Task: estimate the r2SCAN result for K<sub>2</sub>BO<sub>3</sub> (space group P6<sub>3</sub>/mmc, #194).
Answer: cell volume per atom 17.2 A^3/atom